First-principles data

Q: What does LDA give for K1 La1 O6 Ti2 (#123) ((100)-plane biaxial strain: +3%, cell clamped out of plane)?
A: The strain energy is 28.60 meV/atom and the mean in-plane stress σ<sub>∥</sub> (positive = tensile) is 12.69 GPa.

Q: What does revTPSS give for α-Zr (P63/mmc)?
A: The electronic DOS in a window of about ±0.2 eV centered on the Fermi energy is 0.991 states/eV per atom and the average Fermi velocity is 3.360 10⁵ m/s.